r²SCAN+rVV10 run on cubic AcLa₂₇As₂₆ [Pm-3m, #221], non-spin-polarized finished: computed E_gap = 0.00 eV
hybrid DFT (HSE06) run on cubic SbP₃N₆ [P-43m, #215] finished: computed E_gap = 4.13 eV
hybrid DFT (HSE06) run on rhombohedral NbNaN₂ [R32, #155] finished: computed E_gap = 2.54 eV
hybrid DFT (HSE06) run on rhombohedral HfSi₂N₄ [R-3m, #166] finished: computed E_gap = 2.82 eV
hybrid DFT (HSE06) run on WSi2O7 [P42212] finished: computed E_gap = 4.85 eV
hybrid DFT (HSE06) run on tetragonal VF₅ [P-4, #81] finished: computed E_gap = 4.87 eV
DD-RSH-CAM run on Al₂MgO₄ spinel [Fd-3m, #227] finished: computed E_gap = 9.35 eV
hybrid DFT (HSE06) run on monoclinic ScTlSiS₄ [P2₁, #4] finished: computed E_gap = 3.15 eV
hybrid DFT (HSE06) run on triclinic V₈Hf₃CuO₂₄ [P-1, #2] finished: computed E_gap = 2.15 eV
DFT (r2SCAN) run on triclinic Cs₁₁Sb₃O₁₃ [P1, #1] finished: computed E_gap = 1.32 eV
DFT (r2SCAN) run on Na3Li2Cu5O6F2 [P21/m] finished: computed E_gap = 0.00 eV
DD-r²SCANH with spin-orbit coupling run on rhombohedral Mg₃YCa₃LiS₈ [R-3m, #166] finished: computed E_gap = 4.09 eV
r²SCANh run on triclinic Al₇GaLa₇PbO₂₄ [P1, #1] finished: computed E_gap = 1.79 eV
DFT (r2SCAN) run on trigonal Zn₃LuAs₃ [P-3m1, #164] finished: computed E_gap = 0.00 eV
G0W0 with spin-orbit coupling run on monoclinic Be₂Zn₂MgTe₅ [C2, #5] finished: computed E_gap = 3.09 eV
hybrid DFT (HSE06) run on rhombohedral BaSiF₆ [R-3m, #166] finished: computed E_gap = 10.17 eV